compound & symmetry & functional & result \\
\hline
MoFe2Pt & I-4m2 & r2SCAN meta-GGA & DOS(E_F) (with SOC) 0.68 per eV per atom \\
tetragonal Sr2Ge2Sb & P4/mbm & r²SCAN+rVV10 & DOS(E_F) (with SOC) 0.24 per eV per atom \\
tetragonal intermetallic PtCu4Au2 & I4/mmm & r2SCAN meta-GGA & DOS(E_F) (with SOC) 0.33 per eV per atom \\
ScHfGa2 & Amm2 & r2SCAN meta-GGA & DOS(E_F) (with SOC) 0.61 per eV per atom \\
orthorhombic intermetallic YNiPt & Imma & r2SCAN meta-GGA & DOS(E_F) (with SOC) 0.44 per eV per atom; cohesive energy including spin-orbit coupling 5.45 eV/atom \\
tetragonal intermetallic Pt2AgAu & P4mm & r2SCAN meta-GGA & DOS(E_F) (with SOC) 0.61 per eV per atom \\
Mn2Ir & Cmcm & r2SCAN meta-GGA & DOS(E_F) (with SOC) 0.48 per eV per atom; cohesive energy including spin-orbit coupling 4.69 eV/atom \\
tetragonal intermetallic NbAuAl & I4mm & r2SCAN meta-GGA & DOS(E_F) (with SOC) 0.60 per eV per atom \\
monoclinic zirconium iridium germanide (Zr2IrGe) & P21/m & r2SCAN meta-GGA & DOS(E_F) (with SOC) 0.75 per eV per atom \\
triclinic intermetallic W4Al11 & P-1 & r2SCAN meta-GGA & DOS(E_F) (with SOC) 0.31 per eV per atom; cohesive energy including spin-orbit coupling 4.79 eV/atom \\
tetragonal intermetallic Ta5Nb4Pd & P4/mmm & r2SCAN meta-GGA & DOS(E_F) (with SOC) 1.04 per eV per atom \\
cubic intermetallic HfCoZnAl & F-43m & r2SCAN meta-GGA & DOS(E_F) (with SOC) 0.18 per eV per atom; cohesive energy including spin-orbit coupling 4.27 eV/atom \\
hexagonal intermetallic Au2Sn3 & P63/mmc & r2SCAN meta-GGA & DOS(E_F) (with SOC) 0.41 per eV per atom \\
hexagonal intermetallic Mg4RhPtSn2 & P-6m2 & r2SCAN meta-GGA & DOS(E_F) (with SOC) 0.17 per eV per atom \\
Ag5In2Sn & I4/mmm & r2SCAN meta-GGA & DOS(E_F) (with SOC) 0.30 per eV per atom \\
Sr3Pt4Ga7 & C2/m & r2SCAN meta-GGA & DOS(E_F) (with SOC) 0.34 per eV per atom \\
Ca7Sb3N2 & I4/mmm & r²SCAN+rVV10 & DOS(E_F) (with SOC) 0.28 per eV per atom \\
CaZrSb2 & R3m & r²SCAN+rVV10 & DOS(E_F) (with SOC) 0.26 per eV per atom \\
orthorhombic barium aluminum tin telluride (Ba2AlSnTe5) & Cmc21 & r²SCAN+rVV10 & DOS(E_F) (with SOC) 0.38 per eV per atom \\
monoclinic intermetallic WNi5Rh2 & C2/m & r2SCAN meta-GGA & DOS(E_F) (with SOC) 0.95 per eV per atom; cohesive energy including spin-orbit coupling 5.13 eV/atom \\
orthorhombic intermetallic Ba4Pt3Ag & Pmm2 & r2SCAN meta-GGA & DOS(E_F) (with SOC) 0.32 per eV per atom \\
rhombohedral scandium hafnium niobium nitride (Sc3Hf4NbN8) & R-3m & r2SCAN meta-GGA & DOS(E_F) (with SOC) 0.26 per eV per atom; cohesive energy including spin-orbit coupling 7.02 eV/atom \\
rhombohedral intermetallic MgHf2ZrRh4 & R-3m & r2SCAN meta-GGA & DOS(E_F) (with SOC) 0.77 per eV per atom; cohesive energy including spin-orbit coupling 5.92 eV/atom \\
trigonal platinum rhodium selenide (Pt3Rh2Se10) & P-3m1 & r²SCAN+rVV10 & DOS(E_F) (with SOC) 0.28 per eV per atom \\